Simulation summary

Crystal, Symmetry, Method, ρ(300 K) with SOC for 8 nm × 8 nm wire [μΩ cm]
rhombohedral Ba₂Pt, R3̄m, DFT-PBEsol, 69.7
orthorhombic Pd₂Hg, Immm, DFT-PBEsol, 10.2
tetragonal ZrTl, P4/mmm, DFT-PBEsol, 19.8
half-Heusler MgAuSn, -, DFT-PBEsol, 21.0